DFT results

At the HSE06 at r²SCAN's lattice level, the Nb–Si complex (Nb_Hf–Si_Hf) in monoclinic hafnium oxide in P21/c (defect charge -1, C1 point symmetry) shows an interatomic distance d_Si–O from the defect Si, averaged over 2 adjacent O atoms of 1.711 angstrom.